First-principles data

Formula & Symmetry & Functional & Theoretical density [g/cm3] & Formation energy with respect to competing phases [meV atom⁻¹] & Cohesive energy per atom [eV/atom] \\
\hline
monoclinic K$_2$VSeO$_5$F & #14 & r²SCAN & 2.87 & 47 & 4.47 \\